Computed values

NV⁻ in diamond at (+1, +1, +1)% strain, 2.5% ¹³C was studied in r2SCAN hyperfine tensors, where its number of nuclear quantum memories per colour centre equals 1.02.
3C-SiC:NV⁻ (0.53% C-13, 3.8% Si-29) at an applied strain of (+2, +2, +2)% was studied in r2SCAN hyperfine tensors, where its number of nuclear quantum memories per colour centre equals 0.643.